{"formula": "La₂NCl", "sg": "R3̄m", "case": "on the lattice of La2CCl", "xc": "HSE", "average DOS within approximately ±0.2 eV of the Fermi level [states/eV per atom]": 0.280, "average Fermi velocity [10⁵ m/s]": 3.813}
{"formula": "Be₂CuGaS₄", "sg": "I4̄2m", "xc": "PET-MAD-S 1.6 (machine-learned potential)", "bulk modulus B0 [GPa]": 89}